Computed values

At the r2SCAN level, a Ga atom (bonded to 6 O; 3.35 Å from the defect) at interstitial H (charge -1; as H on metal; nearest metals In at 1.8 Å, In at 2.1 Å, Ga at 2.9 Å, In at 3.0 Å and Ga at 3.4 Å) in non-crystalline In–Ga–Zn oxide with [In]:[Ga]:[Zn] = 2:3:1 (remark: such values missed their lab check; a learned potential made the glass; usually not the lowest form at this charge) shows a ⁷¹Ga quadrupolar coupling constant C_Q of 9.3 MHz and a η (EFG) of 0.64. At the r2SCAN level, a Ga atom (bonded to 4 O; 2.99 Å from the defect) at an O vacancy holding one H (charge -1; as H on metal; the missing O was bonded to 2 In and 1 Zn; nearest metals In at 1.8 Å, In at 1.8 Å, Zn at 2.0 Å, Ga at 3.0 Å and Ga at 3.4 Å) in InGaZnO4 (amorphous, quench rate = 3 K/ps) (remark: such values missed their lab check; a learned potential made the glass; metals trap two of the electrons, and in HSE06 such forms are almost never as stable as charge +1; the sign means little, as η is near 1) shows a ⁷¹Ga quadrupolar coupling constant C_Q of 17.0 MHz and a η (EFG) of 0.92. According to r2SCAN, a Ga atom (bonded to 4 O; 3.06 Å from the defect) at interstitial H (charge +1; as a hydroxyl; nearest metals Ga at 2.5 Å, Zn at 2.5 Å, Zn at 2.5 Å, Zn at 2.6 Å and Zn at 2.9 Å) in non-crystalline In–Ga–Zn oxide with [In]:[Ga]:[Zn] = 1:1:4 (remark: such values missed their lab check; a learned potential made the glass) has a ⁷¹Ga quadrupolar coupling constant C_Q of -14.0 MHz and a η (EFG) of 0.78. At the LAK on r2SCAN geometries level, a Ga atom (bonded to 5 O at 1.86 to 2.04 Å) in amorphous oxide of In and Ga in the atomic ratio 2:1 (sample 2, generated by quenching, no defect introduced) (remark: such values missed their lab check; a learned potential made the glass) shows a ⁷¹Ga quadrupolar coupling constant C_Q of 8.0 MHz. According to LAK on r2SCAN geometries, a Ga atom (bonded to 4 O at 1.82 to 1.93 Å) in amorphous In-Ga-Zn oxide (In:Ga:Zn = 1:4:1) (defect-free, quenched sample 2) (remark: such values missed their lab check; a learned potential made the glass; the sign means little, as η is near 1) has a ⁷¹Ga quadrupolar coupling constant C_Q of -22.6 MHz. According to LAK on r2SCAN geometries, a Ga atom (bonded to 4 O at 1.82 to 1.85 Å) in non-crystalline In–Ga–Zn oxide with [In]:[Ga]:[Zn] = 4:2:3 (sample 1, generated by quenching, no defect introduced) (remark: such values missed their lab check; a learned potential made the glass) has a ⁷¹Ga quadrupolar coupling constant C_Q of -7.5 MHz. According to r2SCAN, a Ga atom (bonded to 4 O; 3.81 Å from the defect) at an O vacancy (charge 0; the missing O was bonded to 3 In and 1 Zn; nearest metals Zn at 1.6 Å, In at 2.0 Å, In at 2.2 Å, In at 2.4 Å and In at 3.6 Å) in non-crystalline In–Ga–Zn oxide with [In]:[Ga]:[Zn] = 5:1:3 (remark: such values missed their lab check; a learned potential made the glass; it may ionize in a larger cell) has a ⁷¹Ga quadrupolar coupling constant C_Q of 14.0 MHz and a η (EFG) of 0.70. According to HSE06 on r2SCAN geometries, a Ga atom (neighbours O at 1.90, 1.92, 1.95 and 1.98 Å; H at 1.57 Å; nearest metal Ga at 2.83 Å; 1.57 Å from the defect) at interstitial H (charge -1; as H on metal; nearest metals Ga at 1.6 Å, Ga at 2.3 Å, Ga at 2.6 Å, Ga at 2.7 Å and Ga at 3.1 Å) in amorphous Ga2O3 (a-Ga2O3) (remark: such values missed their lab check; a learned potential made the glass; usually not the lowest form at this charge; includes a lasting rearrangement of the glass) has a ⁷¹Ga quadrupolar coupling constant C_Q of -26.5 MHz and a η (EFG) of 0.72. According to LAK on r2SCAN geometries, a Ga atom (bonded to 4 O at 1.85 to 1.92 Å) in non-crystalline In–Ga–Zn oxide with [In]:[Ga]:[Zn] = 1:1:2 (sample 3, generated by quenching, no defect introduced) (remark: such values missed their lab check; a learned potential made the glass) has a ⁷¹Ga quadrupolar coupling constant C_Q of 17.5 MHz. According to LAK on r2SCAN geometries, a Ga atom (with a share of the trapped electrons; neighbours O at 1.87, 1.88 and 1.97 Å; nearest metal Ga at 2.47 Å; 1.71 Å from the defect) at an O vacancy (charge 0; the missing O was bonded to 3 Ga; nearest metals Ga at 1.4 Å, Ga at 1.7 Å, Ga at 2.1 Å, Ga at 3.5 Å and Ga at 3.5 Å) in non-crystalline In–Ga–Zn oxide with [In]:[Ga]:[Zn] = 1:3:2 (remark: such values missed their lab check; a learned potential made the glass; the sign means little, as η is near 1) has a ⁷¹Ga quadrupolar coupling constant C_Q of -25.9 MHz and a η (EFG) of 0.93. At the HSE06 on r2SCAN geometries level, a Ga atom (neighbours O at 1.82, 1.83, 1.85 and 1.98 Å; nearest metal In at 3.09 Å; 2.33 Å from the defect) at interstitial H (charge +1; as a hydroxyl; nearest metals Ga at 2.3 Å, Zn at 2.5 Å, In at 2.7 Å, Ga at 2.7 Å and Zn at 2.8 Å) in non-crystalline In–Ga–Zn oxide with [In]:[Ga]:[Zn] = 2:1:1 (remark: such values missed their lab check; a learned potential made the glass) shows a ⁷¹Ga quadrupolar coupling constant C_Q of 26.1 MHz and a η (EFG) of 0.23. At the r2SCAN level, a Ga atom (bonded to 4 O; to 5 O without the defect; 2.26 Å from the defect) at an O vacancy (charge 0; the missing O was bonded to 4 Ga; nearest metals Ga at 1.8 Å, Ga at 2.1 Å, Ga at 2.3 Å, Ga at 2.3 Å and Ga at 3.2 Å) in amorphous oxide of In and Ga in the atomic ratio 1:2 (remark: such values missed their lab check; a learned potential made the glass) shows a ⁷¹Ga quadrupolar coupling constant C_Q of 17.9 MHz and a η (EFG) of 0.50.